Crystal, Case, Functional, Remark, Result
F-terminated m-HfO2(-111) (18.3 F nm⁻²), "surface Hf atom (bonded to 7 O and F; 5.5 Å below the adsorbate-free surface's top heavy atom) beside intact adsorbed InMe3, adsorbed at a surface density of 0.76 × 10¹⁴ per cm²", PBEsol ΔSCF on r2SCAN+rVV10 geometries, "its lab check passed, but had no case like this; the surface is metastable, as it has a lower form; partly dissociated, with a bond stretched by over 18%; at best metastable, as a reacted form is lower; a bond of the surface opens; less sure for a transition metal in a compound", core-level Hf 4f7/2 binding-energy shift (relative to the substrate's own line) 0.03 eV
(0001) face of beta-Si3N4 bearing 6.0 NH2 and 6.0 NH species per square nanometre, "Hf atom (in a molecule with no bond to the surface; bonded to 4 N) of intact adsorbed Hf(NMe2)4, adsorbed at a surface density of 0.67 × 10¹⁴ per cm²", PBEsol ΔSCF on r2SCAN+rVV10 geometries, not checked against measurements; less sure for a transition metal in a compound, core-level Hf 4f7/2 binding-energy shift (relative to Hf bonded to 4 N in gaseous Hf(NMe2)4) -0.62 eV
Ru(0001) slab with H adatoms in threefold fcc sites at full monolayer coverage, "Hf atom (in C8H21HfO4; bonded to 4 O, and to 3 Ru of the surface) of reacted Hf(OEt)4 (turned into C8H21HfO4 (with H from the slab, on Ru)), adsorbed at a surface density of 0.63 × 10¹⁴ per cm²", PBEsol ΔSCF on r2SCAN+rVV10 geometries, not checked against measurements; other products may be lower; less sure for a transition metal in a compound, "core-level Hf 4f7/2 binding-energy shift (relative to Hf bonded to 4 O in gaseous Hf(OEt)4, after adding the adsorbate-free surface's work function) -0.74 eV"
hydroxylated m-ZrO2(001) slab with 7.5 bridge-bonded OH per nm² of surface, "Hf atom (in C6H18HfN3; bonded to 3 N, and to 3 O of the surface) of the adsorbed product of the step O-H* + Hf(NMe2)4 → O-Hf(NMe2)3* + HNMe2, adsorbed at a surface density of 0.93 × 10¹⁴ per cm²", PBEsol ΔSCF on r2SCAN+rVV10 geometries, not checked against measurements; the product may have lower forms; less sure for a transition metal in a compound, core-level Hf 4f7/2 binding-energy shift (relative to Hf bonded to 4 N in gaseous Hf(NMe2)4) 0.16 eV